Formula, Symmetry, System, Method, Remark, Result
delafossite YCuO2, R-3m, +1% biaxial strain in the (0001) plane, LAK, -, theoretical direct band gap 3.022 eV
In3AlP2Sb2, P-4m2, -, r2SCAN+rVV10, doubtful: it includes the strain energy of another functional's geometry, E_form -0.3 eV per atom